Task: estimate the HSE result for CMo₂N₂Zr [Imm2].
Answer: N(E) within ~0.2 eV of EF 0.307 states/eV per atom